First-principles data

crystal  space group  case  theory  remark  result
scandium orthotantalate  P21/c  -  r2SCAN meta-GGA  -  mean atomic volume 12.0 Å^3/atom
Ag2MnSnS4  I-42m  -  r2SCAN meta-GGA  -  mean atomic volume 20.4 Å^3/atom
In5GaS8  I-4  -2% [110] uniaxial strain  PET-OMAD-S (machine-learned potential)  doubtful: this method may have relaxed the cell to another structure than the given one  mean atomic volume 22.9 Å^3/atom
WGeSi  Fdd2  -  vdW-DF-C09  doubtful: it includes the strain energy of another functional's geometry  heat of formation 0.00 eV per atom